DFT results

Formula; Symmetry; Case; Theory; Result
Ti₆W₅Al; Immm; -; vdW-DF2; DOS within ~0.4 eV of E_F 1.136 states/eV per atom
La₄Pd₃Rh; P1̄; -; DFT-r2SCAN; DOS within ~0.4 eV of E_F 0.684 states/eV per atom
FePtPdNi; Pmm2; -3.6% (100) biaxial strain, out-of-plane dimension fixed; DFT-PBEsol; "DOS within ~0.4 eV of E_F 0.917 states/eV per atom; spin polarisation in the vicinity of the Fermi level -54.05 %; largest on-site spin moment 3.075 μ_B; strain energy per atom 61.35 meV/atom; average in-plane stress (tensile positive) -22.05 GPa"
BaMg₆Cu₂Au₂; Amm2; using the BaMg₆Ag₂Au₂ cell parameters; DFT-r2SCAN; DOS within ~0.4 eV of E_F 0.511 states/eV per atom
ordered PtSe₁.₈Te₀.₂; Cm; -2.4% strain applied along the [001] axis; r2SCAN+D3(BJ); "DOS within ~0.4 eV of E_F 0.252 states/eV per atom; strain energy per atom 2.542 meV/atom; uniaxial stress (tension positive) -1.558 GPa"
Mn₅FePt₂Ni₈; P1̄; -; MS0; "DOS within ~0.4 eV of E_F 0.750 states/eV per atom; spin polarisation in the vicinity of the Fermi level -3.70 %; largest on-site spin moment 3.630 μ_B"
Fe₅Pt₄Ni₄; I4/m; at a pressure of 2 GPa; DFT-r2SCAN; "DOS within ~0.4 eV of E_F 0.768 states/eV per atom; spin polarisation in the vicinity of the Fermi level -63.52 %; largest on-site spin moment 3.105 μ_B"
NiAl₄; P3₁21; -; BEEF-vdW; DOS within ~0.4 eV of E_F 0.356 states/eV per atom
TiCoSi; Pnma; -2% uniaxial strain along [100]; LDA (VWN); DOS within ~0.4 eV of E_F 0.779 states/eV per atom
ZrIr₂Si₃; I4/mmm; -; DFT-PBEsol; DOS within ~0.4 eV of E_F 0.474 states/eV per atom
Sc₄CSeS₂; F222; -; DFT-PBEsol; "DOS within ~0.4 eV of E_F 0.353 states/eV per atom; energy relative to the ordered I4/mmm structure 19.33 meV/atom"
Ni3Pd3Sn2; P21/m; +1.5% shear strain between [001] and [010]; DFT-r2SCAN; "DOS within ~0.4 eV of E_F 0.657 states/eV per atom; strain energy per atom 0.631 meV/atom; shear component of the stress tensor 0.925 GPa"